Calculated properties

## NaLiHgTe2 in P-4m2
AM05 results
lowest optical phonon at the zone centre (negative if imaginary): 29.97 cm⁻¹